elementary step Ru(CH$_2$C(CH)CH$_2$)(CO)$_3$* → Ru(CO)$_3$* + CH$_2$C(CH)CH$_2$* over Al–Ru-terminated RuAl(110) / RPBE//rev-vdW-DF2 (remark: a ligand is bound by another atom than usual; the barrier may be far too high, as the path may not begin at the reactant's lowest pose) / energy barrier for the surface reaction from the adsorbed initial state 0.66 eV
dissociation of adsorbed AlH$_2$Cl into AlH$_2$* and Cl* on Al-terminated NiAl(100) / r2SCAN+rVV10//rev-vdW-DF2 (remark: the same calculation in rev-vdW-DF2 missed its lab check; an earlier saddle may be higher) / energy barrier for the surface reaction from the adsorbed initial state 0.28 eV / E$_a$,app (from the gas-phase reactant) -2.70 eV
surface reaction HCOOH(ads) → COOH(ads) + H(ads) on Cp-covered Ir(111) (1.9 Cp nm⁻²), 1.61 nm² cell / optB88-vdW//rev-vdW-DF2 (remark: the same calculation in rev-vdW-DF2 missed its lab check on clean surfaces' barriers; the layer has a lower arrangement that the search missed) / energy barrier for the surface reaction from the adsorbed initial state 0.50 eV / reverse activation barrier from the separately adsorbed products 1.32 eV
bond scission of adsorbed SiBrCH3 that gives SiCH3* and Br* on molybdenum (110) / optB88-vdW//rev-vdW-DF2 (remark: the same calculation in rev-vdW-DF2 missed its lab check; the saddle is mainly another motion than the bond's breaking) / energy barrier for the surface reaction from the adsorbed initial state 0.05 eV
Mo(C$_6$H$_6$)$_2$* → Mo(C$_6$H$_6$)* + C$_6$H$_6$* on the Mo/Si-terminated tetragonal MoSi$_2$(110) surface / rev-vdW-DF2 (remark: this method missed its lab check; DFT didn't follow the whole path) / energy barrier for the surface reaction from the adsorbed initial state 1.25 eV / E$_a$,app (from the gas-phase reactant) 0.33 eV
reaction HfCpNCl2* → HfCpCl2* + N* on Hf/N-terminated HfN(100) / rev-vdW-DF2 (remark: this method missed its lab check; the saddle has no imaginary mode on a rigid slab) / energy barrier for the surface reaction from the adsorbed initial state 1.98 eV
reaction Al(iPr-amd)(CH3)* → Al(iPr-amd)* + CH3* on Al/Cu-terminated η2-CuAl(001) (axes b < c < a), iPr-amd: N,N'-diisopropylacetamidinate / RPBE//rev-vdW-DF2 (remark: the barrier may be far too high, as the path may not begin at the reactant's lowest pose) / energy barrier for the surface reaction from the adsorbed initial state 0.19 eV
CN(ads) → C(ads) + N(ads) on CoSi$_2$(110) with Co/Si termination / RPBE//rev-vdW-DF2 / energy barrier for the surface reaction from the adsorbed initial state 1.48 eV
cleavage reaction N$_2$H$_4$(a) → 2 NH$_2$(a) on the CH$_3$-covered Ru(0001) facet (5.9 CH$_3$ per square nanometre), 1.02 nm² cell / r2SCAN+rVV10//rev-vdW-DF2 (remark: the same calculation in rev-vdW-DF2 missed its lab check on clean surfaces' barriers) / energy barrier for the surface reaction from the adsorbed initial state 0.36 eV / reverse activation barrier from the separately adsorbed products 1.96 eV / change in apparent activation energy relative to the clean surface, both measured from the gas phase 0.47 eV
reaction Ni(dmap)2* → Ni(dmap)* + dmap* on Al-terminated Ni2Al3(10-11), dmap: 1-dimethylamino-2-propoxide / optB88-vdW//rev-vdW-DF2 (remark: the same calculation in rev-vdW-DF2 missed its lab check) / energy barrier for the surface reaction from the adsorbed initial state 0.30 eV / E$_a$,app (from the gas-phase reactant) -5.30 eV
reaction Co(acac)3* → Co(CH3C(O)CHC(CH2)O)(acac)2* + H* on Co/Si-terminated CoSi(100) precovered with 20.5 Co per nm², 1.56 nm² cell, acac: acetylacetonate / r2SCAN+rVV10//rev-vdW-DF2 (remark: the same calculation in rev-vdW-DF2 missed its lab check on clean surfaces' barriers; the energy of spin polarization is rev-vdW-DF2's; the slab's lower magnetic state isn't used) / energy barrier for the surface reaction from the adsorbed initial state 0.08 eV / E$_a$,app (from the gas-phase reactant) -3.94 eV
reaction Al(CH3CH(CH2)CH3)2(Cp)* → Al(CH3CH(CH2)CH3)(Cp)* + CH3CH(CH2)CH3* on Al/Cu-terminated θ-CuAl2(101) / r2SCAN+rVV10//rev-vdW-DF2 (remark: the same calculation in rev-vdW-DF2 missed its lab check) / energy barrier for the surface reaction from the adsorbed initial state 0.34 eV / E$_a$,app (from the gas-phase reactant) -1.27 eV